Calculated properties

Q: What does PBEsol ΔSCF on HSE06 geometries give for a Si atom (bonded to 4 O at 1.58 to 1.72 Å; 4.2 Å from the defect's centre; 0.9 Å into the amorphous SiO2 from the interface) at interstitial H (charge +1; 0.9 Å into the amorphous SiO2 from the interface) in a stack of HfO₂ on SiO₂ (both amorphous) (remark: atoms' shifts narrowly missed their lab check; one small model of the interface; the frozen core made Si's shifts 12% too large in test molecules)?
A: The EB − ⟨EB⟩ for Si 2p (average taken inside the amorphous SiO₂ without the defect) is -0.13 eV, the silicon 2p chemical shift excluding final-state screening, referred to the average photoemission line inside the amorphous SiO₂ film without the defect is 0.26 eV and the Si 2p final-state shift, referenced to the mean peak position in the interior of the pristine amorphous SiO₂ is -0.39 eV.

Task: estimate the HSE06 ΔSCF result for a Si atom (bonded to 2 H at 1.48 to 1.50 Å and 2 Si at 2.33 to 2.34 Å; bonded to the added H; 0.1 Å into the Si from the interface) at interstitial H (charge -1; 1.3 Å into the amorphous SiO2 from the interface) in a stack of SiO2 on Si(110) (remark: atoms' shifts narrowly missed their lab check; one small model of the interface; the frozen core made Si's shifts 12% too large in test molecules).
Answer: XPS binding-energy shift of Si 2p from the same atom's defect-free value -0.50 eV

Task: estimate the PBEsol ΔSCF on HSE06 geometries result for a Si atom (bonded to 3 O at 1.60 to 1.80 Å and 1 Hf at 3.02 Å; 1.2 Å from the defect's centre; 0.3 Å into the amorphous HfO2 from the SiO2/HfO2 interface nearest the channel's upper face) at an O vacancy (charge 0; 0.1 Å into the amorphous SiO2 from the SiO2/HfO2 interface nearest the channel's upper face) in a stack of HfO₂/SiO₂/(001) Si heterostructure (remark: atoms' shifts narrowly missed their lab check; one small model of the interface; a final state kept from drawing electrons into an empty level; the frozen core made Si's shifts 12% too large in test molecules; includes this model's interface dipole).
Answer: Si 2p binding energy minus its mean over interior atoms of the silicon without the defect 1.97 eV, initial-state part of ΔEB(Si 2p) w.r.t. the mean EB of interior sites in the Si with the defect absent 0.64 eV and final-state relaxation part of the Si 2p chemical shift vs. the average line inside defect-free silicon 1.33 eV

Task: estimate the HSE06 ΔSCF result for a Si atom (bonded to 3 O at 1.62 to 1.63 Å and 1 Si at 2.35 Å; 1.3 Å from the defect's centre; 5.1 Å into the amorphous SiO2 from the interface) at an O vacancy (charge 0; 4.4 Å into the amorphous SiO2 from the interface) in a stack of SiO₂/4H-SiC(112̄0) (remark: atoms' shifts narrowly missed their lab check; one small model of the interface; the frozen core made Si's shifts 12% too large in test molecules; includes this model's interface dipole).
Answer: Si 2p core-level shift (CLS) referenced to the average binding energy inside the 4H-SiC with the defect absent 1.70 eV

Task: estimate the HSE06 ΔSCF result for a Si atom (bonded to 3 N at 1.71 to 1.77 Å and 1 Se at 2.29 Å; bonded to the added Se; 2.1 Å into the amorphous Si3N4 from the interface at the metal face (0001) of Al0.25Ga0.75N) at an N dangling bond (backed by two Si and one Al) with Se in place of the N (charge +1; spin moment 1 μB; 1.4 Å into the amorphous Si3N4 from the interface at the metal face (0001) of Al0.25Ga0.75N) in a stack of Si₃N₄ on polar-face Al₀.₂₅Ga₀.₇₅N (remark: atoms' shifts narrowly missed their lab check; one small model of the interface; the mean of any spin-split line; its carriers may lie in a trap of the stack's own; the frozen core made Si's shifts 12% too large in test molecules).
Answer: EB − ⟨EB⟩ for Si 2p (average taken inside the amorphous Si₃N₄ without the defect) 0.13 eV

Task: estimate the PBEsol ΔSCF on HSE06 geometries result for a Si atom (bonded to 3 N at 1.75 to 1.85 Å and 2 Si at 2.28 to 2.47 Å; 1.3 Å from the defect's centre; 4.7 Å into the amorphous Si3N4 from the interface at the N face (000-1) of GaN) at an N vacancy (charge -1; 5.3 Å into the amorphous Si3N4 from the interface at the N face (000-1) of GaN) in a stack of Si₃N₄ on polar-face GaN (remark: atoms' shifts narrowly missed their lab check; one small model of the interface; the frozen core made Si's shifts 12% too large in test molecules).
Answer: EB − ⟨EB⟩ for Si 2p (average taken inside the amorphous Si₃N₄ without the defect) -1.78 eV, silicon 2p chemical shift excluding final-state screening, referred to the average photoemission line inside the amorphous Si₃N₄ film without the defect -1.34 eV and Si 2p final-state shift, referenced to the mean peak position in the interior of the pristine amorphous Si₃N₄ -0.44 eV

Task: estimate the HSE06 ΔSCF result for a Si atom (bonded to 1 P at 2.29 Å and 3 Si at 2.32 to 2.34 Å; bonded to the added P; 2.3 Å into the Si from the interface) at a Si dangling bond (backed by three Si, a model of the Pb1 centre) with P in place of the Si (charge 0; 0.9 Å into the Si from the interface) in a stack of Si₄O₅N₂ on (001) silicon (remark: atoms' shifts narrowly missed their lab check; one small model of the interface; the frozen core made Si's shifts 12% too large in test molecules).
Answer: Si 2p binding energy minus its mean over interior atoms of the silicon without the defect 0.02 eV

Q: What does PBEsol ΔSCF on HSE06 geometries give for a Si atom (bonded to 1 H at 1.45 Å and 3 O at 1.59 to 1.69 Å; bonded to the added H; 2.3 Å into the amorphous SiO2 from the SiO2/Hf0.5Zr0.5O2 interface nearest the channel's lower face) at interstitial H (charge -1; 2.5 Å into the amorphous SiO2 from the SiO2/Hf0.5Zr0.5O2 interface nearest the channel's lower face) in a stack of Hf₀.₅Zr₀.₅O₂/SiO₂/(001) Si heterostructure (remark: atoms' shifts narrowly missed their lab check; one small model of the interface; atoms move off their sites; the frozen core made Si's shifts 12% too large in test molecules; includes this model's interface dipole)?
A: The Si 2p binding energy minus its mean over interior atoms of the silicon without the defect is 3.15 eV, the initial-state part of ΔEB(Si 2p) w.r.t. the mean EB of interior sites in the Si with the defect absent is 1.22 eV and the final-state relaxation part of the Si 2p chemical shift vs. the average line inside defect-free silicon is 1.93 eV.

Task: estimate the r2SCAN ΔSCF result for a defect pair of a substitutional Sc impurity at the Si site and a C vacancy defect in 4H-SiC (4H polytype, charge +1, on the C site with 4 Si at 1.88 to 1.90 Å and the Si site with 4 C at 1.88 to 1.89 Å, atom: Si with 3 C at 1.83 to 1.86 Å, 2.0 Å from the defect) (remark: such values missed their lab check; the frozen core may make Si's shifts 10 to 20% too large).
Answer: Si 2p binding energy shift with respect to the corresponding site in the pristine bulk 0.53 eV, Si 2p core-level shift with respect to the site-averaged pristine bulk value 0.51 eV, initial-state contribution to the Si 2p core-level shift relative to the same site in the perfect crystal 0.99 eV and final-state relaxation contribution to the Si 2p BE shift from the perfect-lattice value at the same site -0.46 eV

Q: What does HSE06 ΔSCF give for a Si atom (bonded to 2 Si at 2.36 to 2.49 Å and 1 Ge at 2.40 Å; 2.0 Å from the defect's centre; 2.1 Å into the Si0.5Ge0.5 from the interface) at a Ge vacancy (charge 0; 3.5 Å into the Si0.5Ge0.5 from the interface) in a stack of pseudomorphic Si₀.₅Ge₀.₅/Si(001) (remark: atoms' shifts narrowly missed their lab check; one small model of the interface; the frozen core made Si's shifts 12% too large in test molecules)?
A: The shift in the silicon 2p core-electron binding energy from its mean inside the pristine Si₀.₅Ge₀.₅ is 0.10 eV.

Task: estimate the HSE06 ΔSCF result for a Si atom (bonded to 1 H at 1.48 Å and 3 O at 1.58 to 1.66 Å; bonded to the added H; 0.2 Å into the amorphous Al2O3 from the interface) at an O vacancy with added 2 H (charge 0; 0.8 Å into the amorphous Al2O3 from the interface) in a stack of Al₂O₃ on SiO₂ (both amorphous) (remark: atoms' shifts narrowly missed their lab check; one small model of the interface; the frozen core made Si's shifts 12% too large in test molecules).
Answer: XPS binding-energy shift of Si 2p from the same atom's defect-free value 0.21 eV

Task: estimate the r2SCAN ΔSCF result for a defect pair of a substitutional B impurity at the Si site and a substitutional C impurity at the N site in N2 O1 Si2 (Cmc2₁) (charge 0, atom: Si with 1 O at 1.62 Å, 2 N at 1.71 to 1.72 Å and 1 C at 1.87 Å, 1.9 Å from the defect) (remark: such values missed their lab check; the frozen core may make Si's shifts 10 to 20% too large).
Answer: change in silicon 2p binding energy from its perfect-crystal value -0.28 eV, initial-state term of ΔEB(Si 2p) (defective minus perfect crystal) -0.06 eV and final-state relaxation contribution to the Si 2p BE shift from the perfect-lattice value -0.22 eV